Compound & Space group & Functional & Result \\
\hline
WMnP2 & P63/mmc & r2SCAN & DOS(E_F) (with SOC) 0.42 per eV per atom; cohesive energy E_c including the spin-orbit interaction 4.90 eV/atom \\
NiPd2Ag & P4/mmm & r2SCAN & ⟨ε_2^inter⟩ (800–2500 nm) 47 \\
Br7 Cr2 Cs2 K1 & I4/mmm & r2SCAN+U+rVV10 & saturation magnetic polarisation J_s 0.24 T; spin polarisation P(E_F) 100 % \\
Bi2 Hf1 Rh2 Zr1 & Pm & r2SCAN & Pugh ratio (K/G) 2.39; v_l 4.32 km s⁻¹; speed of sound (transverse waves) 2.24 km s⁻¹; average elastic wave velocity v_m 2.51 km s⁻¹; T_D 267 K; κ_min 0.63 W/m-K \\
Pd6 Pt1 Rh1 & P4/mmm & r2SCAN & slope of ln(magnetic moment) vs. ln(volume) 2.26; incompressibility K 196 GPa \\
Al1 Ir2 Mg2 Ni1 Zr3 & Amm2 & r2SCAN & 44 component of the elastic stiffness tensor in Voigt notation 46.6 GPa; 55 component of the elastic stiffness tensor in Voigt notation 77.6 GPa; 66 component of the elastic stiffness tensor in Voigt notation 67.2 GPa \\
Au4AlSn5 & C2/m & r2SCAN & reflectivity at 450 nm 69 %; reflectivity at 550 nm 70 %; reflectivity at 633 nm 71 %; reflectivity at 650 nm 72 % \\
Mo2 O8 Pr1 Tl1 & P4/nnc & r2SCAN & valence-band hole effective mass within the ab plane 1.8 mₑ; c-axis hole mass m_h,c 9.1 mₑ \\